First-principles data

[DFT (PBEsol)] InCo3BiS2 (R-3m), +3% biaxial strain in the (0001) plane: mean atomic volume = 16 Å^3/atom
[DFT (PBE)] SrZrNi10 (P6/mmm): mean atomic volume = 14 Å^3/atom
[DFT (PBEsol)] layered perovskite Sr2MoO4 (I4/mmm): mean atomic volume = 14 Å^3/atom
[MACE-MPA-0 (machine-learned potential)] Cd5HgS3Te3 (P3m1), +2% biaxial strain in the (11-20) plane: mean atomic volume = 32 Å^3/atom